Computed values

With r2SCAN, we obtain for the Ti-H pair (Ti on Al's site and interstitial H) in CuAl2 (space group I4/mcm) (θ phase structure, 96-site supercell, 3.49 Å apart, sharing no host neighbours, H beside 2 Al) a nearest H–Al separation of 1.63 Å.

Calculations on the Ru-H pair (Ru on Al's site and interstitial H) in aluminium (space group Fm-3m, cubic) (108-site supercell, pair distance 1.72 Å, no shared host neighbors, H coordinated to 3 Al) with r2SCAN yield a nearest H–Al separation of 1.88 Å.

Calculations on H migration by the interstitial mechanism in Al3Sc (space group Pm-3m) (at the highest saddle for diffusion in three dimensions, H next to 2 Al and 1 Sc) with r2SCAN yield a nearest H–Al separation of 1.73 Å, a nearest H–Sc separation of 1.94 Å, a shortest distance from H to any Al site of the undistorted host lattice of 1.53 Å and a H jump distance of 1.37 Å.

With r2SCAN, we obtain for interstitial H in Ta2AlC (space group P63/mmc) (most stable site, H next to 3 Al and 2 Ta) a nearest H–Al separation of 2.01 Å, a nearest H–Ta separation of 2.17 Å and a shortest distance from H to any Al site of the undistorted host lattice of 1.78 Å.